DFT results

1. CaLa [P-3m1]: DFT-r2SCAN net magnetic moment 0.1 μB per atom
2. Ir(HF2)F4 [C2/m]: r2SCAN+rVV10 net magnetic moment 0.0 μB per atom